Computed values

Calculations on a (110) slab of AuAlGa (space group F-43m, No. 216) (6.4 Å film) with DFT-PBEsol yield a surface energy σ of 1.11 J m-2. Calculations on a (10-10) slab of Ta2NbC3 (space group P-3m1, No. 164) (13.7 Å film) with DFT-PBE yield a surface energy σ of 3.24 J m-2. With DFT-PBEsol, we obtain for a (010) slab of brannerite-type CdV2O6 (5.3 Å film) a surface energy σ of 0.67 J m-2. With PET-OMat-S (machine-learned potential), we obtain for a (010) slab of clinosafflorite (CoAs2) (8.7 Å film) a surface energy σ of 1.06 J m-2. With revPBE, we obtain for a (100) slab of TiNbGe2Si2 (space group C2, No. 5) (8.5 Å film) (remark: doubtful: it includes the strain energy of another functional's geometry) a surface energy σ of 1.54 J m-2. Calculations on a (10-10) slab of NiAs-type PtSn (10.7 Å film) with DFT-r2SCAN yield a surface energy σ of 0.99 J m-2. With MACE-MPA-0 (machine-learned potential), we obtain for a (110) slab of CoPtNiAl3 (space group C2/m, No. 12) (9.7 Å film) a surface energy σ of 1.53 J m-2. With optB88-vdW, we obtain for a (001) slab of orthorhombic PtGe (9.1 Å film) (remark: doubtful: it includes the strain energy of another functional's geometry) a surface energy σ of 1.16 J m-2. Calculations on a (100) slab of ordered AlSe0.5S0.5 (space group Pmn2_1, No. 31) (11.2 Å film) with DFT-r2SCAN (remark: doubtful: it includes the strain energy of another functional's geometry) yield a surface energy σ of 0.66 J m-2. When TiO2 (rutile, P42/mnm) is measured, the mean surface energy is 2.2 J/m² (anhydrous surface). With MACE-MPA-0 (machine-learned potential), we obtain for a (110) slab of TiO2(B) (space group C2/m, No. 12) (10.7 Å film) a surface energy σ of 0.56 J m-2. Calculations on a (11-20) slab of K2PtC2 (space group P-3m1, No. 164) (12.7 Å film) with MACE-MPA-0 (machine-learned potential) yield a surface energy σ of 0.34 J m-2. With DFT-PBE, we obtain for the (010) surface of In2GaAl2P5 (space group Cm) (6.0 Å film) a surface energy σ of 0.76 J m-2. Calculations on a (11-20) slab of IrCo (space group R-3m, No. 166) (5.2 Å film) with DFT (LDA) yield a surface energy σ of 3.31 J m-2. Calculations on a (100) slab of RbAuO2 (space group Cmcm, No. 63) (4.7 Å film) with DFT-PBEsol yield a surface energy σ of 0.16 J m-2. In experiments on GaP (zinc-blende, F-43m), the surface energy is 1.9 J/m² ((110) face). Calculations on a (11-20) slab of 2H-GaP (7.8 Å film) with MACE-MPA-0+D3(BJ) (machine-learned potential) yield a surface energy σ of 0.92 J m-2. Experimentally, Co (Fm-3m) has a mean surface energy of 2.282 J/m² (high temperature, near melting point). Calculations on a (001) slab of β-Co (15.6 Å film) with DFT (LDA) (remark: doubtful: it includes the strain energy of another functional's geometry) yield a surface energy σ of 3.21 J m-2.